Simulation summary

| formula | system | method | remark | quadrupole interaction constant C_Q of the ⁷¹Ga nucleus [MHz] |
|---|---|---|---|---|
| a-InGaZnO4 (cooling rate 270 K/ps) | Ga atom (bonded to 5 O at 1.86 to 2.05 Å), defect-free, melt-quenched sample 4 | LAK on r2SCAN geometries | such values missed their lab check; a learned potential made the glass | 7.6 |